Computed values

Task: estimate the PBEsol ΔSCF on r²SCAN+rVV10 geometries result for a surface Ru atom (bonded to O and 9 Ru, and to Si of the adsorbate; 1.1 Å below the adsorbate-free surface's top heavy atom) beside the adsorbed product of the step Si2Cl6 → SiCl3* + SiCl3* (SiCl3 = trichlorosilyl) on Ru(0001) slab with an ordered (2×2) overlayer of O adatoms in threefold hcp positions (¼ monolayer) (coverage 0.99 per nm²) (remark: its lab check passed, but had no case like this; the product may have lower forms).
Answer: core-level Ru 3d5/2 binding energy (from the Fermi level, calibrated to one measured line) 280.01 eV and core-level Ru 3d5/2 binding-energy shift (relative to the substrate's own line) 0.01 eV